First-principles data

monoclinic Ca$_2$AuGe$_2$ (C2/m, No. 12), (010) slab, 4.4 Å film by hybrid DFT (HSE06) -> calculated E$_g$ 0.00 eV
Zr$_2$O, thin film exposing the (010) face, about 8 Å thick, with Hf for the outermost Zr by DFT (r2SCAN) -> calculated E$_g$ 0.00 eV
tetragonal SmScGe (I4/mmm, No. 139) by hybrid DFT (HSE06) -> calculated E$_g$ 0.00 eV
rhombohedral Fe$_3$Ni (R-3m, No. 166) by HISS -> calculated E$_g$ 0.00 eV
hexagonal NbCu$_2$ (P6/mmm, No. 191), (10-11) slab, 10.5 Å film by r²SCAN+D3(BJ)-ATM -> calculated E$_g$ 0.00 eV
Ir3Ni (Pmmm), (110) surface, 8.7 Å film by HSEsol -> calculated E$_g$ 0.00 eV
orthorhombic Ca$_2$Ag (Pnma, No. 62), (110) slab, 5.3 Å film by r²SCAN+SOC -> calculated E$_g$ 0.00 eV
rhombohedral SrNbO$_3$ (R-3c, No. 167), (11-20) slab, 5.7 Å film by DFT-PBEsol -> calculated E$_g$ 0.00 eV
Li4Ba4Bi3Sb (I4mm) by TPSSh -> calculated E$_g$ 0.68 eV
orthorhombic Sr$_8$BiSb$_3$O$_2$ (Amm2, No. 38) by PBEsol+D3(BJ) (remark: doubtful: a reported test of magnetic order or of stability may not show what is said of it) -> calculated E$_g$ 1.11 eV
tetragonal TiTa$_2$Ru$_4$Al (P4/mmm, No. 123), (110) slab, 4.4 Å film by HSEsol -> calculated E$_g$ 0.00 eV
Mg2Au3Bi (P4/mmm), (101) surface, 6.3 Å film by hybrid DFT (HSE06) -> calculated E$_g$ 0.00 eV